revPBE+D3(BJ) gives the (11-20) surface of Ca3SSe2 in P-6m2 (10.2 Å film) (remark: doubtful: it includes the strain energy of another functional's geometry) a γ_surf of 1.1 J m-2.